Computed values

r2SCAN predicts that an O atom (bonded to 1 In and 2 Ga at 1.84 to 2.24 Å) in amorphous In-Ga mixed oxide with a molar In-to-Ga ratio of 1:5 (quenched sample no. 3, free of defects) (remark: such values missed their lab check; a learned potential made the glass) has a nuclear quadrupole coupling constant C_Q of ¹⁷O of 5.34 MHz and a quadrupole asymmetry parameter η of 0.29. rev-vdW-DF2 predicts that the reaction Ru(PhEt)(chd)* → Ru(chd)* + PhEt* on Ru(10-15) precovered with 1.2 PhEt per nm² (1.69 nm² cell, PhEt: ethylbenzene, chd: 1,3-cyclohexadiene) (remark: this method missed its lab check on clean surfaces' barriers; an adsorbate's ring lies on the surface, and has nearly left its metal; the saddle has no imaginary mode on a rigid slab) has a barrier height from the adsorbed reactant to the transition state of 0.55 eV.